DFT results

r2SCAN+rVV10 gives CoTiO₅H₃ in P1 a density of 3.73 g/cc and an E_hull (compound itself excluded from the hull) of 56 meV per atom.